[GGA-PBEsol] ordered Mg0.25Zn0.75O (I-42m, tetragonal), +2.4% isotropic strain within the (001) plane: mean atomic volume = 11.9 Å³ per atom
[SevenNet-0 (machine-learned potential)] BaSc2HfO6 (P4/mmm): formation enthalpy = -2.91 eV/atom
[GGA-PBE] InGa3N4 (Pm), -1% uniaxial strain along [010] (remark: without LO-TO splitting): highest-frequency Γ mode without LO–TO splitting = 665 cm⁻¹
[PET-MAD-S 1.6 (machine-learned potential)] ordered HgS0.8Se0.2 (R3m, rhombohedral): G_VRH = 12.52 GPa, isotropic Young's modulus in the Voigt–Reuss–Hill (VRH) scheme = 34.76 GPa, elastic modulus C11 = 70.01 GPa, elastic modulus C12 = 46.50 GPa, elastic modulus C13 = 38.34 GPa, elastic modulus C33 = 80.35 GPa
[r²SCAN] Br6CsRbSn2 (P4/mmm, tetragonal), +1% isotropic strain within the (100) plane (remark: doubtful): energy relative to the unstrained structure = 1.195 meV atom⁻¹
[r²SCAN] defect chalcopyrite CdIn2Se4 (I-4): crystal density = 5.309 g/cm^3, average nearest-neighbor distance = 2.616 angstrom, a-axis lattice constant = 5.942 angstrom, length of lattice vector c = 11.65 angstrom, mean bond length between the Se site and its 3 nearest neighbours = 2.628 angstrom [measured: density 5.54 g/cm³ (β), a = 5.81, c = 11.62 Å (β)]
[SevenNet-l3i5 (machine-learned potential)] Ta3NbC4 (Pm-3m): mean atomic volume = 11.3 Å³ per atom
[PET-OMAD-S (machine-learned potential)] N3Sc2Y (I4/mmm, tetragonal): K0 = 182 GPa
[GGA-PBEsol] AsBrW, isolated sheet, biaxial strain ε∥ = +1% (remark: without LO-TO splitting): highest-frequency Γ mode without LO–TO splitting = 275 cm⁻¹
[DFT-LDA] PbS2Zn (R3m, rhombohedral): harmonic average of the effective mass of holes over crystal directions = 0.559 mₑ
[GGA-PBE] Ca2O5V2 (Pbam, orthorhombic) (remark: not the ground state): calculated bandgap energy = 0.00 eV
[GGA-PBEsol] AlCu (R-3m, rhombohedral): formation enthalpy = -0.12 eV/atom [measured: AlCu (C2/m): formation enthalpy -9.5 kcal/mol (298 K)]